[HSE] missing O atom with S added, near the boundary of amorphous La2O3 on amorphous SiO2, z = 0.5 Å into amorphous La2O3, with z = 0 at interface 1 (remark: one site in one model; includes a wider rearrangement of the stack; its depth differs with its charge; not checked against measurements): energy released on binding a free S atom, with the Fermi level at the conduction-band minimum of amorphous La2O3 = 6.44 eV